DFT-PBEsol run on IrAg2In3 in P2/m (remark: without LO-TO splitting) finished: ω_max(Γ) = 183 1/cm
DFT-r2SCAN run on YIn5Bi2O14 in C2/m finished: effective mass of electrons = 0.21 m₀